DFT results

Crystal; System; Theory; Remark; Result
Ni3B (001) [Pnma]/NaHoS2 (0001) [R-3m]; -; r2SCAN+rVV10; this method failed a lab check: work of separation; interfacial work of separation 0.94 J/m2
Pn-3m SiC2N4(100), distorted by relaxation, on Pm-3m RuAl(100); -; r2SCAN+rVV10; this method missed its lab check; out-of-plane high-frequency dielectric constant of the film 2.38
Si (001) covered by Rh2Si, with segregated In; -; r2SCAN with HSE06 band edges; this method failed its lab check; "electron Schottky barrier 0.63 eV; hole Schottky barrier 0.49 eV"
YAl0.5Sc0.5O3/KNb0.5Sb0.5O3 on Ba0.5Pb0.5GeO3(001); -; a dielectric-dependent hybrid+SOC; this method failed a lab check: barrier for electrons; conduction band offset E_c(KNb0.5Sb0.5O3) − E_c(YAl0.5Sc0.5O3) -2.046 eV
P21/c SrBiO3(010) on Fd-3m ZnRh2O4(110); -; r2SCAN+rVV10; -; "interfacial work of separation 2.39 J/m2; smallest cross-interface atomic separation 1.94 Å; interfacial dipole -1.38 eV"
F-43m ZnSe(110) on F-43m ZnS(110); -; r2SCAN+rVV10 with HSE06 band edges; this method missed its lab check; conduction band offset E_c(ZnSe) − E_c(ZnS) -0.36 eV
crystalline WC/a-HfSiO4, interfacial oxygen 4.5 nm⁻²; -; r2SCAN with HSE06 band edges; "a learned potential made the glass; doubtful"; hole Schottky barrier 2.939 eV
Si0.25Ge0.75/Si0.09375Ge0.90625 on Si0.0625Ge0.9375(001); -; HSE06+SOC; -; "conduction band offset E_c(Si0.09375Ge0.90625) − E_c(Si0.25Ge0.75) 0.071 eV; valence band offset E_v(Si0.25Ge0.75) − E_v(Si0.09375Ge0.90625) -0.094 eV; calculated band gap of Si0.25Ge0.75 0.823 eV; calculated band gap of Si0.09375Ge0.90625 0.799 eV"
TaSi2 (10-11) [P6_422]/Y2BiO2 (101) [I4/mmm]; -; r2SCAN+rVV10; -; "interfacial work of separation 1.33 J/m2; smallest cross-interface atomic separation 1.69 Å; CPD 2.60 eV"
In0.9375Ga0.0625As/In0.75Ga0.25As on InP(001); -; HSE06+SOC; -; "conduction band offset E_c(In0.75Ga0.25As) − E_c(In0.9375Ga0.0625As) 0.045 eV; valence band offset E_v(In0.9375Ga0.0625As) − E_v(In0.75Ga0.25As) 0.057 eV; calculated band gap of In0.9375Ga0.0625As 0.346 eV; calculated band gap of In0.75Ga0.25As 0.448 eV"
HfO2 (101) [P4_2/nmc]/TlBiS2 (0001) [R-3m]; -; r2SCAN+rVV10; -; "interfacial work of separation 0.26 J/m2; smallest cross-interface atomic separation 2.80 Å; interfacial dipole 0.38 eV"
film of a-Hf2Sc2O7 on 4H-SiC; -; dielectric-dependent PBE0; a learned potential made the glass; calculated E_g (insulator) 6.079 eV
Ni in place of Ti at the interface of C49-TiSi2(021) on Si(110); 0.6×10¹⁴ per cm²; DFT (r2SCAN); "another sort of site lies lower; a nearly equal site gives another shift; the contact is strongly strained; an idealized interface; this method failed its lab check"; dopant energy at the interface minus that in bulk C49-TiSi2 -1.26 eV
c-BN (001) covered by YSi; -; DFT (r2SCAN); -; specific interfacial energy 3.18 J/m2
InGaSb2 (100) [P-4m2] [zincblende (110)]/SrAl4O7 (001) [C2/c]; -; r2SCAN+rVV10; -; "interfacial work of separation 0.89 J/m2; smallest cross-interface atomic separation 2.16 Å; interfacial dipole 0.45 eV"
substitutional Ga on the Ge/Si site at the NiSi0.5Ge0.5(010)/Si0.5Ge0.5(001) interface; 1.62 x 10^14 cm^-2; hybrid DFT (HSE06); "an idealized interface; the same calculation in r2SCAN failed its lab check"; "electron Schottky barrier height 0.76 eV; Φ_Bp 0.16 eV"
C (0001) [P6_3/mmc]/PbI2 (0001) [P6_3mc] [4H polytype]; -; r2SCAN+rVV10; this method failed a lab check: work of separation; interfacial work of separation 0.23 J/m2
InAs (110) covered by NiSi; -; r2SCAN with HSE06 band edges; "this method failed a lab check: a barrier's change between two contacts on one III–V crystal; this method failed a lab check: a barrier's change between two nitrides or other such compounds on Si or Ge"; "electron Schottky barrier -0.47 eV; hole Schottky barrier 0.72 eV"
InP (110) [F-43m]/GeTe (110) [Fm-3m]; -; r2SCAN+rVV10; -; "interfacial work of separation 0.85 J/m2; smallest cross-interface atomic separation 2.57 Å; interfacial dipole -0.17 eV"
Nb3B2 (110) [P4/mbm]/Ag2ZnSnS4 (103) [I-42m]; -; r2SCAN+rVV10; this method failed a lab check: work of separation; interfacial work of separation 3.40 J/m2
LaSn3 (111) [Pm-3m]/RbLaO2 (0001) [R-3m]; -; r2SCAN+rVV10; -; "smallest cross-interface atomic separation 3.89 Å; interfacial dipole 2.01 eV"
Li3TaO4 (001) [C2/c] covered by CsN3 (112) [I4/mcm]; -; r2SCAN+rVV10 with HSE06 band edges; -; "valence band offset E_v(CsN3) − E_v(Li3TaO4) 0.61 eV; conduction band offset E_c(CsN3) − E_c(Li3TaO4) -0.15 eV"
Y3Ge5 (011) [Fdd2]/MgGeAs2 (100) [I-42d]; -; r2SCAN+rVV10 with HSE06 band edges; this method failed a lab check: a barrier's change between two metals on one substrate; "electron Schottky barrier 1.09 eV; hole Schottky barrier 0.42 eV"
HoTe (100) [Fm-3m]/As2Te3 (001) [C2/m]; -; r2SCAN+rVV10 with HSE06 band edges; "this method failed a lab check: a barrier's change between two metals on one substrate; 4f levels left out"; "electron Schottky barrier -0.15 eV; hole Schottky barrier 0.81 eV"